We ran GGA-PBEsol on the Zr₂Rh₂Ag (100) surface (No. 127) (11.2 Å thick) (remark: doubtful) and found that its electronic density of states near the Fermi level (within about 0.2 eV) is 0.863 states/eV per atom. When a (100) slab of La₂ScGe₂ (film thickness ~8 Å, plane indexed on the ordered lattice, Lu replacing the outermost La atoms) is calculated with HSE, the electronic density of states near the Fermi level (within about 0.2 eV) is 0.609 states/eV per atom. When Mg₂Sc₃Cu (No. 123) is calculated with WC, the electronic density of states near the Fermi level (within about 0.2 eV) is 1.030 states/eV per atom. When the (10-10) surface of MgSc2B6 (P6/mmm) (14.0 Å film) is calculated with HSEsol, the electronic density of states near the Fermi level (within about 0.2 eV) is 0.168 states/eV per atom. When Mn₃Ga₂Al (No. 65) is calculated with WC, the electronic density of states near the Fermi level (within about 0.2 eV) is 0.511 states/eV per atom, the near-E_F spin polarization is -31.89 % and the largest atomic spin magnetic moment is 2.542 Bohr magnetons. When the Sc₂Se (101̄1) surface (No. 194) (8.9 Å thick) is calculated with DFT-LDA, the electronic density of states near the Fermi level (within about 0.2 eV) is 1.204 states/eV per atom. We ran HSE on the BaInGa₂Ge (100) surface (No. 5) (9.7 Å thick) (remark: doubtful) and found that its electronic density of states near the Fermi level (within about 0.2 eV) is 0.269 states/eV per atom. When the LaYCu₂ (110) surface (No. 225) (12.4 Å thick) is calculated with GGA-PBEsol, the electronic density of states near the Fermi level (within about 0.2 eV) is 0.922 states/eV per atom. When the (010) surface of Au2Cu (Pnma) (6.0 Å film) is calculated with WC (remark: doubtful), the electronic density of states near the Fermi level (within about 0.2 eV) is 0.320 states/eV per atom. We ran r²SCAN on the HfCoSi₂ (001) surface (No. 63) (3.9 Å thick) (remark: doubtful) and found that its electronic density of states near the Fermi level (within about 0.2 eV) is 0.764 states/eV per atom. We ran v2-sregTM on CdHg2Te3 (F222) and found that its electronic density of states near the Fermi level (within about 0.2 eV) is 0.378 states/eV per atom. We ran rVV10 on the CaZrP (100) surface (No. 129) (10.2 Å thick) and found that its electronic density of states near the Fermi level (within about 0.2 eV) is 0.643 states/eV per atom.